{"formula": "CsTmP4O12·6H2O", "sg": "C2/c", "xc": "r2SCAN meta-GGA", "remark": "4f levels left out", "ΔE_hull [meV/atom]": 29, "crystal density [g/cm3]": 3.05}
{"formula": "C13H7F4N", "sg": "No. 7", "xc": "r2SCAN+rVV10", "ΔE_hull [meV/atom]": 363, "E_coh [eV per atom]": 5.29, "crystal density [g/cm3]": 1.68}